At the GGA-PBE level, BaSrF<sub>4</sub> [R-3m] shows a V/N of 18.7 A^3/atom.
At the GGA-PBEsol level, CdSnHg<sub>2</sub>S<sub>4</sub> [P4/mmm] shows an a-axis length of 3.895 angstrom, a lattice parameter c of 11.03 angstrom, a calculated density of 7.548 g/cc, a mean distance to the closest neighbouring atom of 2.719 angstrom and a S–neighbour distance averaged over the 6 closest atoms of 2.755 angstrom.
At the r²SCAN level, Ti7C3N4 [R3m] shows a heat of formation of -1.59 eV atom⁻¹.
According to PBEsol+U, the brookite titanium(IV) oxide(010) surface [Pbca] (4.6 Å thick film) has a conduction band minimum below the vacuum level of 4.35 eV. When TiO2 (rutile, P42/mnm) is measured, the electron affinity is 4 eV.
According to HSE06@PBE, the Mg<sub>2</sub>SnS<sub>3</sub>(10-10) surface [P-3m1] (6.6 Å thick film) has an ionization potential (IP) of 6.24 eV.
According to PBE+D3(BJ), Li<sub>3</sub>Al<sub>2</sub>GaS<sub>6</sub> [C2] has a static ε<sub>r</sub> of 8.1.
According to GGA-PBEsol, the (10-10) surface of L11 PtCu [R-3m] (6.2 Å film) has a workfunction of 5.26 eV.
At the GGA-PBEsol level, Zn<sub>5</sub>S<sub>4</sub>Te [I-4m2] shows a m<sub>e</sub>* of 0.15 m₀.